Calculated properties

At the DFT (r2SCAN) level, Li10Hf2MoN8 [P21/m] shows a density ρ of 5.10 g/cm3, an E_hull (compound itself excluded from the hull) of 36 meV/atom and a cohesive energy of 4.51 eV per atom.
At the DFT (r2SCAN) level, K3F7 [C2/m] shows an optical permittivity ε_opt of 2.58.
According to r2SCAN+rVV10, Be₂Pt₂IrNd [Cccm, No. 66] (remark: 4f moments left out) has a magnetization M of 0.0 μB/atom.
At the r2SCAN+rVV10 level, GaNHF [P3m1, No. 156] shows a magnetization M of 0.0 μB/atom.
At the DFT (r2SCAN) level, Y3Pd2Si3 [Cmcm] shows a mean atomic volume of 20 A^3/atom.
At the r2SCAN+D4 level, CdBrCl [R3m, No. 160] shows a density ρ of 4.64 g/cm3 and an E_hull (compound itself excluded from the hull) of 6 meV/atom.
According to DFT (r2SCAN), Pd₇Cs₄H₄ [P3̄m1, No. 164] has a calculated minimum direct band gap of 0.69 eV.
At the DFT (PBEsol) level, Cs4(N3)3I [Im-3] shows a density ρ of 3.82 g/cm3.
At the DFT (r2SCAN) level, HfHgF₆ [R3̄, No. 148] (gap: own, wavelength: 589, thickness: 500) shows a Δn at 589 nm of 0.024 and a V_d of 40.5.
According to DFT (r2SCAN), SrGeSb [Cmcm, No. 63] has an enthalpy of formation of -0.6 eV per atom.
At the r2SCAN+rVV10 level, HfSeS [F4̄3m, No. 216] shows a density ρ of 6.65 g/cm3, an E_hull (compound itself excluded from the hull) of 14 meV/atom and a cohesive energy of 5.82 eV per atom.
According to hybrid DFT (HSE06), RbCl₂F [P4/mmm, No. 123] has a calculated VBM–CBM gap of 3.9 eV.